Computed values

Crystal  Space group  Theory  Remark  Magnetic moment [μB/atom]
As6 Ca20 Hg1 Pb1 Se18 Sn6  P$\bar{3}$1m  r²SCAN+rVV10  -  0.00
Cd8 Hg2 Li1 Ru1 S12  P1  r²SCAN+rVV10  -  0.00
Ca1 Li4 O1  P3m1  DFT-r2SCAN  -  0.00
O2 Ta3  P4/mmm  DFT-r2SCAN  -  0.00
Cu1 Si7 W4  P4mm  DFT-r2SCAN  -  0.00
SrAs$_3$ (strontium triarsenide)  C2/m  r²SCAN+rVV10  -  0.00
La3 N4 Ta1  C2/m  DFT-PBEsol  -  0.00
Al1 Br3 La2 Y1  P4/mmm  vdW-DF2  -  0.00
TcBr$_3$ (technetium(III) bromide)  Pmmn  r²SCAN+rVV10  -  0.00
alpha-calcium metal  -  DFT-r2SCAN  -  0.00
Cl1 Cu1 O3 U1  Imma  r²SCAN+rVV10  -  0.00
Ge1 Sb4 Te4  P$\bar{3}$m1  r²SCAN+rVV10  -  0.00
As4 Au11 Ge1 Ni1 P8 Tl5  Pm  DFT (LDA)  -  0.00
Zr4Te8F  P3m1  DFT-r2SCAN  -  0.00
Sr3GeO5  P4/ncc  DFT-HSE06  -  0.00
Ba3 C12 O2  P$\bar{3}$m1  DFT-r2SCAN  -  0.00
monoclinic dysprosium sesquioxide  -  DFT (LDA)  4f moments left out  0.00
Mn1 Pd15 S16  I$\bar{4}$  DFT-r2SCAN  -  0.00
CaPtSiO5  C2/c  DFT-r2SCAN  -  0.00
In2 O7 W2  P2$_1$/c  DFT-r2SCAN  -  0.00
Ag11 As3 Ga1 Gd1 Se16  Cm  r²SCAN+rVV10  the magnetic order is undecided  0.22
Ga1 Na1 Te2  I$\bar{4}$2d  r²SCAN+rVV10  -  0.00
Hg$_2$Ta$_2$O$_7$ pyrochlore  -  DFT-r2SCAN  -  0.00
Ca2 O7 Ru2 Sr1  Cmc2$_1$  r²SCAN+rVV10  the magnetic order is undecided  0.33